Formula & Space group & Case & Method & Result \\
\hline
Bi2 Pb1 Tl2 & I4mm, tetragonal & (105) slab & r2SCAN+rVV10 & surface energy γ 0.37 J m-2 \\
NaLi2BaYCd2Sb4 & P21/m & - & DFT-r2SCAN & total magnetic moment per atom 0.00 μ_B/atom \\
Ag2 Ge1 Te4 Zn1 & I-4, tetragonal & temperature: 300, bands: hse06, carriers: electrons, doping: 19 & strained cells' stresses (r2SCAN+rVV10) & longitudinal modulus used as AMSET input 71 GPa \\
B1 Cd1 K1 Se3 & Cc, monoclinic & (021) slab & r2SCAN+rVV10 & surface energy γ 0.39 J m-2 \\